Calculated properties

fergusonite LaNbO$_{4}$, substitutional silver on the niobium site (Ag$_\text{Nb}$), 1 in 4 by r2SCAN50 → calculated gap between filled and empty levels 5.548 eV
(1 0 1)-oriented Nb$_{3}$Pd$_{2}$ surface (No. 139), 8.3 Å film by optB88-vdW → density of states within about 0.2 eV of the Fermi level 1.035 states/eV per atom
Ba2MgAsSb (Cmc21), (100) surface, 7.1 Å film by SG4 (remark: doubtful: it includes the strain energy of another functional's geometry) → surface energy 0.77 J/m2
Ag2Al3 (R-3m), (10-11) surface, 7.6 Å film by HSE06 → calculated band gap 0.00 eV